[PBEsol] ThCr2Si2-type TbFe2Ge2, (100) facet, 7.9 Å thick: average nearest-neighbor distance = 2.424 angstrom, slab thickness between the outermost nuclei = 6.594 angstrom, shortest interatomic distance d_min = 2.311 angstrom
[r²SCAN+rVV10] ordered CdS0.8Se0.2 (space group I-4, #82): hole effective mass (harmonic mean over directions) = 0.321 m_0
[N12] RbMnSe2 (space group I-4m2, #119): net magnetic moment μ = 1.00 μB per atom
[r2SCAN] Ca3LaSn12 (space group P4/mmm, #123), neutral antisite La on the Ca sublattice (site 1 of 2), relative to the pure elements, supercell of 32 atoms: energy of formation = -0.79 eV
[r²SCAN+D3(BJ)-ATM] Ga3PAsSb (space group P-4m2, #115), Se on the As site, 1 out of 4 (remark: doubtful): substitutional energy = 0.53 eV
[PBEsol] In8P5As3 (space group P3m1), S substituting for P (site 5 of 5), 1 in 15 (remark: doubtful): substitutional energy = -0.19 eV
[OFR2] Pb7GaSn (space group P312, #149) (remark: doubtful): energy of mixing ΔE_mix (reference states: Pb7Sn2 and Pb7Ga2, both in space group P-31m) = -9.303 meV per atom
[rev-vdW-DF2] TiMo2Al (space group F-43m): near-Fermi-level density of states (DOS, window half-width ≈ 0.4 eV) = 0.919 states/eV per atom
[r2SCAN] ε-nickel nitride, C on the N site, 1 out of 6: near-Fermi-level density of states (DOS, window half-width ≈ 0.4 eV) = 0.675 states/eV per atom
[MACE-MPA-0 (machine-learned potential)] Ir3CuAl4 (space group P4/mmm, #123): cell volume per atom = 13.5 A^3/atom
[HISS] Sc2PdAu (space group P4/mmm, #123), neutral antisite Sc on the Au sublattice, 32-site supercell: near-Fermi-level density of states (DOS, window half-width ≈ 0.4 eV) = 0.483 states/eV per atom
[HISS] HfSeH2 (space group R3m, #160): calculated largest eigenvalue gap in the neighborhood of the Fermi level = 1.540 eV, calculated energy of the lowest unoccupied state relative to the highest occupied state = 1.540 eV
[r2SCAN] K2HgSnSe4 (space group I-42m, #121), Bi on the Hg site, 1 out of 4: calculated largest eigenvalue gap in the neighborhood of the Fermi level = 1.388 eV [expt.: undoped K2HgSnSe4 (tetragonal): band gap 2.01 eV]
[HSE06] barium cyanamide (space group R-3c, #167), Ca on the Ba site, 1 out of 12: calculated largest eigenvalue gap in the neighborhood of the Fermi level = 3.330 eV, calculated energy of the lowest unoccupied state relative to the highest occupied state = 3.330 eV
[r2SCAN] Ti3Pt2NiSi3 (space group P3m1, #156), Ag on the Pt site (site 1 of 2), 1 out of 8: length of lattice vector a = 4.082 angstrom, c = 10.02 angstrom, ⟨d⟩ from the doped site to its 8 NNs = 2.564 angstrom, change in cell volume per atom = 0.396 %
[rMS-RPBEl] barium iron tantalate (space group Fm-3m, #225) (remark: not the ground state; doubtful: the cells may be in different spin or electronic states, so their differences needn't come from the stated change): calculated largest eigenvalue gap in the neighborhood of the Fermi level = 0.654 eV, calculated energy of the lowest unoccupied state relative to the highest occupied state = 0.000 eV